According to r2SCAN+rVV10, 2D GeS (monolayer, SnS prototype) (at +4% biaxial strain, in a form with the cell's two metals shifted opposite ways, on the polar form's lattice) (remark: not checked against measurements) has a ΔE vs. the polar structure of 227.60 meV per 4-atom cell.